DFT results

- (100) ScRhPtIn surface [I-4m2], 12.8-Å-thick slab: r2SCAN surface formation energy 1.6 J m-2
- Mg3Y3CuZnGa [P3], neutral C_i, 27-site supercell, all Δμ = 0 relative to the elemental phases: PBEsol E_form 0.4 eV